Simulation summary

r²SCAN+rVV10 gives amorphous Zn₂₃.₇In₁₅.₂Al₅.₈O₅₅.₃ (remark: a learned potential made the glass) a density of 5.771 g/cm^3, an E-modulus of 107 GPa, an avg. CN of cations of 4.66, an average bond distance of 2.031 angstrom and an energy of formation of -1.88 eV per atom.

r²SCAN+rVV10 predicts that amorphous Si₂₅.₉B₁₄O₃₄.₉N₂₅.₃ (remark: a learned potential made the glass) has a density of 2.296 g/cm^3, an E-modulus of 98.6 GPa, an avg. CN of cations of 3.58, an average bond distance of 1.603 angstrom and an energy of formation of -1.95 eV per atom.

r²SCAN+rVV10 predicts that amorphous silver-silicon-tellurium (19 at.% Ag, 11 at.% Si and 70 at.% Te) (remark: a learned potential made the glass) has a density of 6.006 g/cm^3, an E-modulus of 27.9 GPa, a ⟨CN⟩ of 3.49, an average bond distance of 2.789 angstrom and an energy of formation of 0.0421 eV per atom.

a learned potential predicts that amorphous Si₂₅.₅Al₉.₄O₆₅.₁ has a density of 2.299 g/cm^3, an atom density of 68.85 atoms/nm³ and a cation coordination number (average) of 4.042.

DFT (r2SCAN) predicts that amorphous cobalt-iron-tantalum-germanium (39 at.% Co, 36 at.% Fe, 17 at.% Ta and 8 at.% Ge) (remark: a learned potential made the glass) has a density of 10.39 g/cm^3, a ⟨CN⟩ of 12.4, an average bond distance of 2.628 angstrom and an energy of formation of 0.0447 eV per atom.

r²SCAN+rVV10 predicts that amorphous Al₂₃.₈B₁₉.₄O₄₀.₉N₁₅.₉ (remark: a learned potential made the glass) has a density of 2.765 g/cm^3, an E-modulus of 140 GPa, an avg. CN of cations of 3.83, an average bond distance of 1.683 angstrom and an energy of formation of -2.36 eV per atom.

a learned potential predicts that amorphous As18Te67.2Se14.8 has a density of 5.416 g/cm^3, an atom density of 29.40 atoms/nm³ and a ⟨r⟩ of 2.417.

DFT (r2SCAN) gives amorphous tungsten-tantalum-aluminum (62 at.% W, 26 at.% Ta and 12 at.% Al) (remark: a learned potential made the glass) a density of 16.21 g/cm^3, a ⟨CN⟩ of 12.6, an average bond distance of 2.895 angstrom and an energy of formation of 0.249 eV per atom.

r²SCAN+rVV10 gives amorphous Hf₃₁Si₂.₉Al₂.₂O₄₉.₉N₁₄.₁ (remark: a learned potential made the glass) a density of 9.031 g/cm^3, an E-modulus of 159 GPa, an avg. CN of cations of 5.94, an average bond distance of 2.086 angstrom and an energy of formation of -3.17 eV per atom.

r²SCAN+rVV10 predicts that amorphous SbSe (remark: a learned potential made the glass) has a density of 5.417 g/cm^3, an E-modulus of 21.7 GPa, a ⟨CN⟩ of 2.64, an average bond distance of 2.701 angstrom and an energy of formation of -0.127 eV per atom.

r²SCAN+rVV10 predicts that amorphous Zn58Ga42 oxide (remark: a learned potential made the glass) has a density of 5.330 g/cm^3, an E-modulus of 91.9 GPa, an avg. CN of cations of 4.32, an average bond distance of 1.943 angstrom and an energy of formation of -1.76 eV per atom.

r²SCAN+rVV10 gives amorphous Hf₂₅.₃Si₆.₃Lu₃.₅O₅₇.₈N₇.₁ (remark: a learned potential made the glass) a density of 8.355 g/cm^3, an E-modulus of 130 GPa, an avg. CN of cations of 5.83, an average bond distance of 2.070 angstrom and an energy of formation of -3.35 eV per atom.

r²SCAN+rVV10 gives amorphous B53Al31Si16 oxide (remark: a learned potential made the glass) a density of 2.276 g/cm^3, an E-modulus of 55.8 GPa, an avg. CN of cations of 3.57, an average bond distance of 1.568 angstrom and an energy of formation of -2.78 eV per atom.

r²SCAN+rVV10 gives amorphous Al₁₃.₅Hf₁₂.₅Zr₉.₆O₆₄.₄ (remark: a learned potential made the glass) a density of 6.362 g/cm^3, an E-modulus of 151 GPa, an avg. CN of cations of 5.85, an average bond distance of 2.027 angstrom and an energy of formation of -3.53 eV per atom.

r²SCAN+rVV10 gives amorphous Ga53Zn33W14 oxide (remark: a learned potential made the glass) a density of 5.611 g/cm^3, an E-modulus of 82.7 GPa, an avg. CN of cations of 4.52, an average bond distance of 1.907 angstrom and an energy of formation of -1.94 eV per atom.

r²SCAN+rVV10 predicts that amorphous Al₂₇.₂La₁₂.₈O₆₀ (remark: a learned potential made the glass) has a density of 4.370 g/cm^3, an E-modulus of 94.6 GPa, an avg. CN of cations of 5.14, an average bond distance of 2.103 angstrom and an energy of formation of -3.39 eV per atom.

r²SCAN+rVV10 gives amorphous Si₁₇.₇Al₁₂.₉P₄.₂O₆₅.₂ (remark: a learned potential made the glass) a density of 2.429 g/cm^3, an E-modulus of 73.5 GPa, an avg. CN of cations of 4.08, an average bond distance of 1.666 angstrom and an energy of formation of -2.94 eV per atom.

r²SCAN+rVV10 predicts that amorphous antimony-tellurium (12 at.% Sb and 88 at.% Te) (remark: a learned potential made the glass) has a density of 5.879 g/cm^3, an E-modulus of 19.0 GPa, a ⟨CN⟩ of 2.42 and an energy of formation of 0.0866 eV per atom.

r²SCAN+rVV10 gives amorphous silicon-tellurium-selenium (31 at.% Si, 19 at.% Te and 50 at.% Se) (remark: a learned potential made the glass) a density of 3.631 g/cm^3, an E-modulus of 12.8 GPa, a ⟨CN⟩ of 2.63, an average bond distance of 2.364 angstrom and an energy of formation of -0.282 eV per atom.

r²SCAN+rVV10 predicts that amorphous Sb30Ge9Se61 (remark: a learned potential made the glass) has a density of 4.975 g/cm^3, an E-modulus of 19.2 GPa, a ⟨CN⟩ of 2.56, an average bond distance of 2.568 angstrom and an energy of formation of -0.200 eV per atom.

r²SCAN+rVV10 gives amorphous In₂₂.₁Zn₉.₇Zr₈.₅O₅₉.₈ (remark: a learned potential made the glass) a density of 6.230 g/cm^3, an E-modulus of 101 GPa, an avg. CN of cations of 5.40, an average bond distance of 2.111 angstrom and an energy of formation of -2.18 eV per atom.

a learned potential predicts that amorphous germanium-silicon-arsenic-tellurium (30 at.% Ge, 10 at.% Si, 11 at.% As and 49 at.% Te) has a density of 4.999 g/cm^3, an atom density of 31.57 atoms/nm³ and a ⟨r⟩ of 2.97.

r²SCAN+rVV10 gives amorphous ITZO (Zn:Sn:In = 43:37:20) (remark: a learned potential made the glass) a density of 6.395 g/cm^3, an E-modulus of 113 GPa, an avg. CN of cations of 5.24, an average bond distance of 2.064 angstrom and an energy of formation of -1.71 eV per atom.

r²SCAN+rVV10 gives amorphous germanium-arsenic-selenium (31 at.% Ge, 38 at.% As and 31 at.% Se) (remark: a learned potential made the glass) a density of 4.728 g/cm^3, an E-modulus of 31.8 GPa, a ⟨CN⟩ of 3.01, an average bond distance of 2.453 angstrom and an energy of formation of -0.0267 eV per atom.